{"formula": "non-crystalline SiO2 bearing 4.1 surface OH groups per nm²", "case": "reaction (O)2SiHCl* + H2O → (O)2SiH(OH)* + HCl (co-reactant's ligand exchange; following O-H* + SiHCl3 → O-SiHCl2* + HCl and then O-H* + O-SiHCl2* → (O)2SiHCl* + HCl; the grafted Si is bonded to two O of the surface), 1.45 nm² cell", "xc": "transition-state theory on RPBE//r²SCAN+rVV10", "remark": "r2SCAN+rVV10 missed its lab check on barriers; one patch of a glass that a learned potential made; the saddle may be that of another motion", "log10 of the rate constant of crossing the barrier in s⁻¹ (from the adsorbed state, 300 °C)": 1.2, "log10 of the rate constant of crossing the barrier in s⁻¹ (from the adsorbed state, 400 °C)": 2.5}
{"formula": "diffusion of the interstitial N along the coincidence interface of Si-terminated NiSi2(111) with Ta-terminated WC-type TaN(0001)", "case": "matched at 7:12 surface cells, rotated by 10.9°, TaN strained by -1% and -1%", "xc": "GGA-PBEsol", "remark": "the same calculation in r2SCAN missed its lab check; an idealized interface", "migration barrier (along [-101]) [eV]": 1.68, "migration barrier (along [1-21]) [eV]": 1.68, "migration barrier in the easiest direction minus the bulk's [eV]": 1.33, "migration barrier in the easiest direction minus the bulk's, plus the segregation energy [eV]": -0.99}
{"formula": "formation of [Cu(C9H6NO)(H2O)4]⁺ from [Cu(H2O)6]²⁺ and C9H6NO⁻ with release of 2 H2O in aqueous solution", "case": "ligand, in any protonation state: 8-hydroxyquinolinate", "xc": "LC-ωPBE-D3(BJ)/SMD//B3LYP-D4 with no outer waters", "remark": "the same calculation in ωB97M-V/SMD missed its lab check; the method's mean absolute error on like measurements is 10.4 log units", "log10 of the binding constant at 25 °C": 25.4}
{"formula": "ferroelectric orthorhombic hafnium dioxide", "case": "Ti_Hf-Sc_Hf associate, charge 0, spin 1/2, about C1 symmetry, nucleus: Hf with 7 O at 2.02 to 2.30 Å, 2.3 Å from the atom with the most spin", "xc": "DD-PBE0 on HSE06 geometries", "remark": "a lower, rearranged state exists; the electron may be partly the host's own", "net spin on the atom (in its Voronoi cell) [electrons]": -0.010}
{"formula": "hydroxylated monoclinic ZrO2(001) surface (7.5 bridging OH/nm²)", "case": "O atom (in C2H3O2; bonded to C, and to Zr of the surface) of reacted acetic acid (split into C2H3O2 (on Zr) and H (on O)), coverage 0.93 per nm²", "xc": "r²SCAN ΔSCF on r²SCAN+rVV10 geometries", "remark": "not checked against measurements; other products may be lower", "core-level O 1s binding-energy shift (relative to O bonded to C in gaseous AcOH) [eV]": -1.62, "initial-state part of the O 1s shift (relative to O bonded to C in gaseous AcOH) [eV]": 0.28, "final-state (screening) part of the O 1s shift (relative to O bonded to C in gaseous AcOH) [eV]": -1.90}
{"formula": "OsAl", "sg": "Pm-3m, #221", "case": "Zn_Al center", "xc": "RPBE on r²SCAN geometries", "remark": "not checked against measurements", "solution energy (against bulk Zn and bulk Al) [eV]": 1.73}
{"formula": "alpha-Al2O3", "sg": "R-3c", "case": "Ge on Al's site next to N on O's site, charge -1, spin 1/2, about C1 symmetry, nucleus: O with 3 Al at 1.82 to 1.98 Å and 1 Ge at 1.98 Å, 1.98 Å from the atom with the most spin, mean of 2 alike", "xc": "DD-PBE0 on HSE06 geometries", "remark": "this charge is never the stable one", "isotropic ¹⁷O hyperfine coupling a [MHz]": -135, "axial ¹⁷O hyperfine coupling b (A∥ = a + 2b) [MHz]": -16.8, "quadrupole coupling eQVzz/h of ¹⁷O [MHz]": 2.21, "net spin on the atom (in its Voronoi cell) [electrons]": 0.104}
{"formula": "oxygen vacancy with incorporated nitrogen near the interface between amorphous Al2O3 and the amorphous In3GaZn2O8 beneath it", "case": "0.4 Å into the amorphous Al2O3 from interface 2", "xc": "HISS", "remark": "one site in one model; a nearby site is lower; a lower state of another sort isn't counted; includes a wider rearrangement of the stack; a lower structure may be missing; an unsure charge correction; not checked against measurements", "binding energy (positive if bound) relative to a free N atom (Fermi level at the VBM of amorphous In3GaZn2O8) [eV]": 8.19}
{"formula": "anatase titania", "case": "N_O center, net spin 0 μB at charge +1 and 1 μB at charge 0, in a metastable form at charge +1", "xc": "r²SCAN + one-dimensional multiphonon theory with HSE06 coupling", "remark": "one charge is never the lowest (negative U); a lower electronic state was found; the host also self-traps holes; such values missed their lab check badly, and real capture can be far faster", "direct multiphonon capture cross-section at 300 K (hole capture at charge 0) [cm²]": 2.4e-17}
{"formula": "O-atom transfer Pt(CH3)2(CO)2(g) + N2O(g) → PtO(CH3)2(CO)2(g) + N2(g)", "xc": "ωB97M-V//ωB97X-D3(BJ)", "remark": "this method missed its lab check on transition metals' reaction enthalpies; a species has a lower, rearranged form", "reaction enthalpy at 298 K [kJ/mol]": 64.8, "Gibbs energy of reaction at 100 °C and 1 bar [kJ/mol]": 62.9, "Gibbs energy of reaction at 200 °C and 1 bar [kJ/mol]": 62.2, "Gibbs energy of reaction at 300 °C and 1 bar [kJ/mol]": 61.3, "Gibbs energy of reaction at 400 °C and 1 bar [kJ/mol]": 60.3}
{"formula": "β-Si3N4(0001) with 6.0 NH2 and 6.0 NH per nm²", "case": "reaction N-GaMe2* + NH3 + NH3 → N-GaMe(NH2)* + CH4 + NH3 (co-reactant's ligand exchange; following N-H* + GaMe3 → N-GaMe2* + CH4; the grafted Ga is bonded to one N and one NH2 of the surface), 1.50 nm² cell", "xc": "HSE06-D3(BJ)//r²SCAN+rVV10 with a ωB97M-V cluster correction", "remark": "not checked against measurements", "co-adsorption energy of both molecules before reaction (negative if bound) [eV]": -0.78, "reaction energy (from the separated reactants to the adsorbed products, before desorption) [eV]": -0.79}
{"formula": "polar Pca2₁ Hf0.5Zr0.5O2 containing Ba on 6.25% of cation sites together with compensating O-site vacancies on 3.12% of O sites", "case": "clamped to the polar phase's (001) plane at 0% biaxial strain, in its own lowest orientation, one quasi-random Hf15Zr15Ba2O62 cell", "xc": "HSE06 on r²SCAN+rVV10 geometries", "remark": "not checked against measurements", "highest filled level relative to the polar Pca21 film's (aligned at the anions) [eV]": 0.00, "lowest empty level relative to the polar Pca21 film's (aligned at the anions) [eV]": 0.00}
{"formula": "Sr/Hf co-substituted wurtzite AlN with cation-site fractions of 8.33% Sr and 8.33% Hf", "case": "stress-free, one quasi-random Al40Sr4Hf4N48 cell, uniform polarization reversal through the layered hexagonal structure", "xc": "r²SCAN", "remark": "not checked against measurements", "switching barrier [meV per formula unit]": 271.0, "energy of the reversed state relative to the start, with the dopants left in place [meV per formula unit]": 25.3, "spontaneous polarization (half the charge switched along c) [μC/cm²]": 123.2}
{"formula": "amorphous In-Ga-Zn oxide (In:Ga:Zn = 1:4:1)", "case": "O atom (bonded to 1 Ga and 3 Zn; 3.67 Å from the defect) at interstitial H (charge +1; as a hydroxyl; nearest metals Ga at 2.3 Å, Ga at 2.4 Å, Ga at 2.7 Å, Ga at 3.0 Å and Ga at 3.0 Å)", "xc": "r²SCAN", "remark": "not checked against measurements; a learned potential made the glass; without the cell's charged background, about 0.2 eV higher per unit of positive charge; with the core hole its sign may differ", "initial-state O 1s binding-energy shift (relative to its element's mean in the defect-free film) [eV]": 0.17, "initial-state O 1s binding-energy shift (relative to the same atom without the defect) [eV]": 0.03}
{"formula": "reaction ZrCp2Cl2(g) + 9/2 SiH2I2(g) → ZrSi2(s) + 2 CpH(g) + 3/2 SiI4(g) + SiCl2(g) + 2 H2(g) + 3 HI(g)", "xc": "rev-vdW-DF2", "remark": "this method missed its lab check, putting depositions too far uphill", "electronic reaction energy [eV]": 4.83, "reaction free energy with each gas at 1 bar (200 °C) [eV]": 2.33, "reaction free energy with each gas at 1 bar (300 °C) [eV]": 1.85, "reaction free energy with each gas at 1 bar (400 °C) [eV]": 1.38}
{"formula": "OH/H-terminated Ge(100)-(2×1) (one of each per dimer, all OH on the same side of the dimer row)", "case": "band of the antisymmetric deformation of CH3 bonded to C (mixed with the scissor of CH2 bonded to C and N; 6 modes per cell) at the reacting site after the step O-H* + Hf(NEtMe)4 → O-Hf(NEtMe)3* + HNEtMe, 1.3 nm² cell", "xc": "r²SCAN+rVV10", "remark": "not checked against measurements; the product may have lower forms", "infrared intensity (per cell, field normal to the surface) [km/mol]": 10}
{"formula": "Si2H6* → SiH3SiH2* + H* on Co/Si-terminated CoSi(100) with 3.2 Me-amd per nm²", "case": "1.56 nm² cell, Me-amd: N,N'-dimethylacetamidinate", "xc": "rev-vdW-DF2", "remark": "this method missed its lab check on clean surfaces' barriers; it may split as it lands; the layer has a lower arrangement that the search missed", "activation barrier from the adsorbed reactant [eV]": 0.11}
{"formula": "H interstitial defect in the vicinity of the orthorhombic HfO2(100)/a-Al2O3 interface", "case": "0.2 Å into the amorphous Al2O3 from interface 1, bonded to 1 O at charge +1, bonded to 2 Al at charge -1", "xc": "HSE", "remark": "one site in one model", "net spin moment (charge state +1) [μB]": 0.00, "length of the H atom's shortest bond, to O (charge state +1) [Å]": 0.982, "intrinsic atomic orbital (IAO) charge of the H atom (charge state +1) [e]": 0.38}
{"formula": "F adsorbed on Mo(110)", "case": "the most weakly bound atom of an adsorbed layer of 10.7 F atoms/nm² (6 per cell), with the others left on the surface, most stable site", "xc": "rev-vdW-DF2", "largest displacement of a host atom (in the cell, from all its F atoms together) [Å]": 0.24, "strain energy of the host lattice (in the cell, from all its F atoms together) [eV]": 0.52}
{"formula": "F-terminated Si0.5Ge0.5(100)-(2×1) with one F per dimer atom", "case": "etch step F2(g) → F (on a further Ge and a further Si) + F (on the site's neighbour Si), with the surface's Ge-Si parted (the first reaction of F2 near the Ge-Si back bond of (*Ge)(*Si)(*SiF)GeF), at a site with one Ge that starts bonded to F at 1.75, Si at 2.40, Si at 2.47 and Ge at 2.44 Å, 1.22 nm² cell", "xc": "r²SCAN+rVV10", "remark": "its k-points omit Γ, so the gap may be too wide; one random arrangement of the alloy", "highest occupied level of the slab (before the step, relative to vacuum) [eV]": -7.05, "lowest unoccupied level of the slab (before the step, relative to vacuum) [eV]": -5.64}
{"formula": "NbC", "sg": "Fm-3m", "case": "in tension along [111], other stresses relaxed", "xc": "RPBE", "remark": "past the first instability in r2SCAN", "true tensile stress (at 12.5% tensile strain) [GPa]": 46.0, "true tensile stress (at 15% tensile strain) [GPa]": 53.0, "true tensile stress (at 17.5% tensile strain) [GPa]": 58.9, "true tensile stress (at 20% tensile strain) [GPa]": 63.6, "true tensile stress (at 22.5% tensile strain) [GPa]": 67.0, "true tensile stress (at 25% tensile strain) [GPa]": 69.5}
{"formula": "clean (010)-oriented NiSi surface (Pnma convention, b shorter than a and c)", "case": "C atom (bonded to 2 H, C and Zn) of intact adsorbed ZnEt2, coverage 0.44 per nm²", "xc": "RPBE ΔSCF on r²SCAN+rVV10 geometries", "remark": "its lab check passed, but had no case like this; the thin slab distorts; the surface is metastable, as it has a lower form; at best metastable, as a reacted form is lower", "core-level C 1s binding energy (from the Fermi level, calibrated to one measured line) [eV]": 283.22}
{"formula": "amorphous In2O3 (a-In2O3)", "case": "In atom (bonded to 6 O at 2.06 to 2.51 Å), defect-free, quenched sample 6", "xc": "HSE06 on r²SCAN geometries", "remark": "such values missed their lab check, which had only other elements; a learned potential made the glass; the sign means little, as η is near 1", "quadrupole coupling C_Q of ¹¹⁵In [MHz]": -249}
{"formula": "TaN", "sg": "P-62m", "case": "Sc migration by the vacancy mechanism, on Ta's site, paired with a vacancy of Ta, rich limits set by the pure elements or spontaneous vacancies, ignoring other compounds", "xc": "r²SCAN", "remark": "this method missed its lab check; may not be converged with the cell's size; diffusion in real samples may be far faster", "activation energy of diffusion with equilibrium vacancies (Ta-rich) [eV]": 7.03, "activation energy of diffusion with equilibrium vacancies (N-rich) [eV]": 4.33}
{"formula": "amorphous InZnO_x (In/Zn = 2/1)", "case": "In atom (bonded to 6 O; to 5 O without the defect; 3.88 Å from the defect) at an O vacancy holding two H (charge 0; as two H on metals; the missing O was bonded to 3 In and 1 Zn; nearest metals In at 2.0 Å, In at 2.1 Å, In at 2.4 Å, Zn at 2.7 Å and In at 3.3 Å)", "xc": "HSE06 on r²SCAN geometries", "remark": "such values missed their lab check, which had only other elements; a learned potential made the glass", "quadrupole coupling C_Q of ¹¹⁵In [MHz]": -169}
{"formula": "Al(C2H5)2(acac) adsorbed on Al/Cu-terminated η2-CuAl(001) (axes b < c < a)", "case": "acac: acetylacetonate", "xc": "optB88-vdW//rev-vdW-DF2", "remark": "the same calculation in rev-vdW-DF2 missed its lab check", "adsorption energy (negative if bound) [eV]": -2.52, "formation energy (against Al(s), CH4(g), H2O(g) and H2(g)) [eV]": 3.32}
{"formula": "4H-carborundum", "case": "pair made of the F interstitial and a vanadium atom occupying a Si lattice site, 4H polytype, charge +1, spin 1/2, on the quasi-cubic site of Si, about C1 symmetry, nucleus: C with 4 Si at 1.96 to 1.98 Å and 1 V at 2.14 Å, 2.14 Å from the atom with the most spin", "xc": "r²SCAN on HSE06 geometries", "net spin on the atom (in its Voronoi cell) [electrons]": 0.039}
{"formula": "RhCl(PF3)2* → RhCl(PF3)* + PF3* on CH3-precovered Rh(111) (6.4 CH3/nm²)", "case": "1.57 nm² cell", "xc": "harmonic transition-state theory on RPBE//rev-vdW-DF2", "remark": "the barrier may be too high, as the path starts above the reactants' lowest state; any barrier to entering the layer is left out; may be too fast, as any rise to the separated fragments isn't counted", "log10 of the reaction probability per collision from the gas (300 °C, if the layer doesn't block it)": -10.4}
{"formula": "niobium mononitride", "sg": "P-6m2, #187", "case": "Ta_Nb center, rich limits set by the pure elements or spontaneous vacancies, ignoring other compounds", "xc": "optB86b-vdW on r²SCAN geometries", "remark": "not checked against measurements", "solution energy (Nb-rich, Ta from bulk Ta) [eV]": -0.02, "solution energy (N-rich, Ta from bulk Ta) [eV]": -2.69}
{"formula": "excess chlorine atom in a-Mo2C", "case": "mean over cells, without zero-point energy", "xc": "PBEsol on rescaled r²SCAN geometries", "remark": "not checked against measurements; a site's energy may be too low, if the glass itself settled; a most stable site has a host atom moved to another place, and a lower one may have been missed; the glass itself settled at a site, which makes this unsure; a learned potential made the glass", "solution energy at the most stable site (per atom, from Cl2 gas) [eV]": 0.60}
{"formula": "H_i in the interfacial region of HfO2 on Si(001)", "case": "0.2 Å into the Si from interface 1, the upper (001) face of Si against HfO2, bonded to 1 O at charge +1, bonded to 2 Hf at charge -1", "xc": "TASK", "remark": "one site in one model; shallow levels aren't counted; its depth differs with its charge", "stable charge across the gap of Si [e]": 1}
{"formula": "interstitial C near the interface of SiO2 on 4H-SiC(11-20)", "case": "0.7 Å into the amorphous SiO2 from interface 2, bonded to 1 C + 1 O at charge +2, bonded to 1 C + 1 O + 1 Si at charge -2", "xc": "r²SCAN", "remark": "one site in one model; one charge is only metastable; the same calculation in HSE06 missed its lab check", "transition level above valence band of 4H-SiC (0/-1) [eV]": 2.62}